Simulation summary

## monoclinic Ga2O3, Al_Ga–Ca_Ga, charge -1, on the Ga site with 6 O at 1.94 to 2.07 Å, atom: Al with 6 O at 1.82 to 2.00 Å, part of the defect
PBEsol ΔSCF on r²SCAN geometries results
remark: such values missed their lab check, which had only other elements
core-level Al 2p binding-energy shift (relative to Al on Ga's site at charge 0): -0.53 eV

## cation-terminated In0.5Ga0.5As(001) capped with Al2O3, Al atom (bonded to 4 O at 1.69 to 1.97 Å; 2.8 Å from the defect's centre; 3.4 Å into the amorphous Al2O3 from the interface) at an O vacancy (charge +2; 0.8 Å into the amorphous Al2O3 from the interface) in a stack
PBEsol ΔSCF on HSE06 geometries results
remark: atoms' shifts narrowly missed their lab check; one small model of the interface; the alloy is an ordered stand-in; atoms move off their sites; the frozen core made Al's shifts 12% off in test molecules
core-level Al 2p binding-energy shift (relative to the mean line inside the amorphous Al2O3 without the defect): 0.76 eV
initial-state part of the Al 2p shift (relative to the mean line inside the amorphous Al2O3 without the defect): 0.72 eV
final-state (screening) part of the Al 2p shift (relative to the mean line inside the amorphous Al2O3 without the defect): 0.04 eV

## monoclinic ZrO2 in P21/c, no. 14, Al_Zr–Ge_Zr, charge -1, atom: Al with 6 O at 1.88 to 2.23 Å, part of the defect
HSE06 ΔSCF on r²SCAN geometries results
remark: such values missed their lab check, which had only other elements
core-level Al 2p binding-energy shift (relative to Al on Zr's site at charge -1): -0.30 eV

## Si3N4/Al0.25Ga0.75N structure with polar interfaces, Al atom (bonded to 4 N at 1.89 to 1.91 Å; 3.3 Å from the defect's centre; 3.3 Å into the Al0.25Ga0.75N from the interface at the metal face (0001) of Al0.25Ga0.75N) at interstitial H (charge +1; 1.4 Å into the Al0.25Ga0.75N from the interface at the metal face (0001) of Al0.25Ga0.75N) in a stack
r²SCAN ΔSCF on HSE06 geometries results
remark: atoms' shifts narrowly missed their lab check; one small model of the interface; the frozen core made Al's shifts 12% off in test molecules
core-level Al 2p binding-energy shift (relative to the same atom without the defect): 0.43 eV

## corundum (Al2O3), Cl_O–Mg_Al, charge 0, atom: Al with 5 O at 1.78 to 2.01 Å and 1 Cl at 2.12 Å, 2.1 Å from the defect
r²SCAN ΔSCF results
remark: such values missed their lab check, which had only other elements
core-level Al 2p binding-energy shift (relative to the perfect crystal): 0.07 eV
initial-state part of the Al 2p shift (relative to the perfect crystal): 0.19 eV
final-state (screening) part of the Al 2p shift (relative to the perfect crystal): -0.12 eV

## amorphous Al2O3 on an amorphous In3GaZn2O8 substrate, Al atom (bonded to 3 O at 1.76 to 1.86 Å and 1 Al at 2.77 Å; 1.5 Å from the defect's centre; 2.0 Å into the amorphous Al2O3 from the interface) at an O vacancy (charge 0; 2.1 Å into the amorphous Al2O3 from the interface) in a stack
PBEsol ΔSCF on HSE06 geometries results
remark: atoms' shifts narrowly missed their lab check; one small model of the interface; the frozen core made Al's shifts 12% off in test molecules
core-level Al 2p binding-energy shift (relative to the mean line inside the amorphous Al2O3 without the defect): -0.85 eV
initial-state part of the Al 2p shift (relative to the mean line inside the amorphous Al2O3 without the defect): -0.15 eV
final-state (screening) part of the Al 2p shift (relative to the mean line inside the amorphous Al2O3 without the defect): -0.70 eV

## Al2O3 on (0001)-oriented SiC (4H polytype), Al atom (bonded to 2 O at 1.74 to 1.78 Å and 1 C at 1.90 Å; 2.9 Å from the defect's centre; 0.4 Å into the amorphous Al2O3 from the interface at the C face (000-1) of 4H-SiC) at an O vacancy (charge +2; 1.8 Å into the amorphous Al2O3 from the interface at the C face (000-1) of 4H-SiC) in a stack
PBEsol ΔSCF on HSE06 geometries results
remark: atoms' shifts narrowly missed their lab check; one small model of the interface; includes a wider rearrangement of the stack; atoms move off their sites; the frozen core made Al's shifts 12% off in test molecules
core-level Al 2p binding-energy shift (relative to the same atom without the defect): 0.79 eV
initial-state part of the Al 2p shift (relative to the same atom without the defect): 1.16 eV
final-state (screening) part of the Al 2p shift (relative to the same atom without the defect): -0.37 eV

## Al2O3 on (001)-oriented Si, Al atom (bonded to 4 O at 1.72 to 1.95 Å; 3.6 Å from the defect's centre; 3.0 Å into the amorphous Al2O3 from the interface) at a Si dangling bond (backed by two Si and one O) (charge +1; 0.1 Å into the Si from the interface) in a stack
HSE06 ΔSCF results
remark: atoms' shifts narrowly missed their lab check; one small model of the interface; the frozen core made Al's shifts 12% off in test molecules
core-level Al 2p binding-energy shift (relative to the mean line inside the amorphous Al2O3 without the defect): 0.90 eV